First-principles data

formula; symmetry; functional; calculated band gap [eV]
CaCu4Zn2; I4/mmm; HSE; 0.00